DFT results

DD-RSH-CAM gives the point defect Er_Sc in Al₇ScN₈ in Cm (ordered phase of the alloy) (remark: this charge state isn't settled) a nearest-neighbor Er-N distance (charge state +2) of 2.11 Å and an off-centre displacement of the Er atom at charge +2 of 0.14 Å.